calcium titanate (R-3c, no. 167), (02-21)-oriented surface by r²SCAN → surface energy 1.25 J/m²
InSBr (Pmmn), (013) surface by r²SCAN → surface energy 0.10 J/m²
YAg2Zn2GaTe2O12 (I41/acd, no. 142), (112)-oriented surface by r²SCAN → surface energy 1.10 J/m²
GdAlNb2O6 (C2/m, no. 12), (010)-oriented surface by r²SCAN → surface energy 1.67 J/m²